DFT results

## cubic Sc2O3, Ta_i center
r2SCAN results
Bader charge of the Ta atom (defect charge +5): 2.89 e
Bader charge of the Ta atom (defect charge +4): 2.57 e
Bader charge of the Ta atom (defect charge +3): 2.23 e
Bader charge of the Ta atom (defect charge +2): 1.87 e
Bader charge of the Ta atom (defect charge +1): 1.54 e
Bader charge of the Ta atom (defect charge 0): 1.13 e